{"compound": "LiPaNS", "space_group": "R-3m", "method": "r2SCAN", "average QTAIM atomic volume of Li [Å³]": 3.4, "average QTAIM atomic volume of Pa [Å³]": 18.8, "average QTAIM atomic volume of N [Å³]": 13.1, "average QTAIM atomic volume of S [Å³]": 31.2}
{"compound": "ordered RaTe0.75Se0.25", "space_group": "Cmmm", "method": "r2SCAN+rVV10", "average QTAIM atomic volume of Ra [Å³]": 34.5, "average QTAIM atomic volume of Te [Å³]": 57.6, "average QTAIM atomic volume of Se [Å³]": 49.1}